First-principles data

* amorphous In-Ga-Zn oxide (In:Ga:Zn = 1:4:1), O atom (bonded to 3 Ga at 1.83 to 1.97 Å), defect-free, quenched sample 6: LAK on r²SCAN geometries (remark: such values missed their lab check; a learned potential made the glass) NQCC C_Q for ¹⁷O 5.49 MHz
* amorphous multicomponent oxide with In, Ga and Zn cations in a mole ratio of 3:1:1, O atom (bonded to 2 In and 2 Ga; 2.57 Å from the defect) at interstitial H (charge +1; as a hydroxyl; nearest metals Ga at 2.4 Å, In at 2.6 Å, Ga at 2.6 Å, In at 2.9 Å and In at 2.9 Å): HSE06 on r²SCAN geometries (remark: such values missed their lab check; a learned potential made the glass) NQCC C_Q for ¹⁷O 2.20 MHz
* amorphous multicomponent oxide with In, Ga and Zn cations in a mole ratio of 4:2:3, O atom (bonded to 4 In; 3.99 Å from the defect) at an O vacancy with one H 2.2 Å away (charge -1; as H on metal; the missing O was bonded to 1 In, 1 Ga and 2 Zn; the metals nearest to the vacant site are Zn at 1.4 Å, Ga at 1.5 Å, Zn at 2.0 Å, In at 2.4 Å and Zn at 3.4 Å): DFT-r2SCAN (remark: such values missed their lab check; a learned potential made the glass; it may ionize in a larger cell; metals trap two of the electrons, and in HSE06 such forms are almost never as stable as charge +1) NQCC C_Q for ¹⁷O 2.18 MHz, electric field gradient asymmetry parameter 0.58
* amorphous multicomponent oxide with In, Ga and Zn cations in a mole ratio of 10:1:1, O atom (bonded to 3 In and 1 Ga; 3.02 Å from the defect) at interstitial H (charge +1; as a hydroxyl; nearest metals In at 2.6 Å, Ga at 2.7 Å, In at 2.7 Å, In at 3.3 Å and In at 3.4 Å): HSE06 on r²SCAN geometries (remark: such values missed their lab check; a learned potential made the glass; includes a lasting rearrangement of the glass) NQCC C_Q for ¹⁷O -3.37 MHz
* amorphous multicomponent oxide with In, Ga and Zn cations in a mole ratio of 1:1:4, O atom (bonded to 3 Zn at 1.89 to 1.95 Å), defect-free, melt-quenched sample 6: r²SCAN with semicore states (remark: such values missed their lab check; a learned potential made the glass) NQCC C_Q for ¹⁷O 4.65 MHz
* amorphous multicomponent oxide with In, Ga and Zn cations in a mole ratio of 1:2:1, O atom (bonded to 2 Ga and 1 Zn; 3.90 Å from the defect) at an O vacancy (charge +2; the missing O was bonded to 2 In, 1 Ga and 1 Zn; nearest metals Ga at 2.1 Å, In at 2.3 Å, Zn at 2.6 Å, In at 3.1 Å and Zn at 3.3 Å): DFT-r2SCAN (remark: such values missed their lab check; a learned potential made the glass) NQCC C_Q for ¹⁷O 5.81 MHz, electric field gradient asymmetry parameter 0.27
* amorphous multicomponent oxide with In, Ga and Zn cations in a mole ratio of 3:2:1, O atom (bonded to 3 In and 1 Ga; 2.96 Å from the defect) at an O vacancy holding one H (charge -1; as H on metal; the missing O was bonded to 1 In, 1 Ga and 1 Zn; nearest metals In at 1.7 Å, Ga at 1.8 Å, Ga at 2.7 Å, Ga at 3.1 Å and In at 3.7 Å): HSE06 on r²SCAN geometries (remark: such values missed their lab check; a learned potential made the glass; metals trap two of the electrons, and in HSE06 such forms are almost never as stable as charge +1; includes a lasting rearrangement of the glass) NQCC C_Q for ¹⁷O -2.42 MHz
* amorphous GaZnO_x (Ga/Zn = 1/2), O atom (bonded to 1 Ga and 2 Zn at 1.85 to 1.91 Å), defect-free, melt-quenched sample 4: r²SCAN with semicore states (remark: such values missed their lab check; a learned potential made the glass) NQCC C_Q for ¹⁷O 4.87 MHz
* amorphous InGaO_x (In/Ga = 2/1), O atom (bonded to 1 In and 2 Ga; 2.32 Å from the defect) at interstitial H (charge -1; as a hydroxyl; nearest metals In at 2.4 Å, Ga at 2.4 Å, In at 2.6 Å, In at 2.6 Å and In at 3.1 Å): DFT-r2SCAN (remark: such values missed their lab check; a learned potential made the glass; metals trap two of the electrons, and in HSE06 such forms are almost never as stable as charge +1; includes a lasting rearrangement of the glass) NQCC C_Q for ¹⁷O 5.89 MHz, electric field gradient asymmetry parameter 0.26
* amorphous GaZnO_x (Ga/Zn = 1/5), O atom (bonded to 1 Ga and 3 Zn; 3.32 Å from the defect) at an O vacancy (charge 0; the missing O was bonded to 4 Zn; nearest metals Zn at 1.6 Å, Zn at 1.7 Å, Zn at 1.7 Å, Zn at 2.0 Å and Zn at 3.1 Å): DFT-r2SCAN (remark: such values missed their lab check; a learned potential made the glass) NQCC C_Q for ¹⁷O 3.23 MHz, electric field gradient asymmetry parameter 0.77
* amorphous multicomponent oxide with In, Ga and Zn cations in a mole ratio of 2:1:2, O atom (bonded to 1 In, 1 Ga and 1 Zn; 2.99 Å from the defect) at two interstitial H from a split H2 (charge 0; as one H on metal and a hydroxyl; the metals nearest to either H are Zn at 1.6 Å, In at 2.7 Å, In at 2.8 Å, Zn at 2.8 Å and In at 3.1 Å): HSE06 on r²SCAN geometries (remark: such values missed their lab check; a learned potential made the glass) NQCC C_Q for ¹⁷O 4.99 MHz
* amorphous GaZnO_x (Ga/Zn = 2/1), O atom (bonded to 3 Ga; 2.93 Å from the defect) at an O vacancy holding two H (charge +2; as one H on metal and a hydroxyl; the missing O was bonded to 2 Ga and 1 Zn; nearest metals Ga at 1.8 Å, Ga at 1.9 Å, Zn at 3.2 Å, Ga at 3.4 Å and Ga at 3.5 Å): DFT-r2SCAN (remark: such values missed their lab check; a learned potential made the glass) NQCC C_Q for ¹⁷O 5.03 MHz, electric field gradient asymmetry parameter 0.09